DFT results

crystal, case, functional, remark, "EB(Al 2p3/2) (adsorbate-free surface E_vac = 0, calibrated to one experimental line) [eV]"
pristine α-Al2O3(0001), "surface Al atom (bonded to 3 O, and to 2 Cl of the adsorbate; 0.5 Å above the adsorbate-free surface's top heavy atom) beside reacted Si2Cl6 (split into Cl5Si2 (on Al and O) and Cl (on Al)), adsorbed at an areal density of 0.73/nm²", PBEsol ΔSCF on r2SCAN+rVV10 geometries, "its lab check passed, but had no case like this; its calibration, in a metal, may not carry over; other products may be lower", 79.09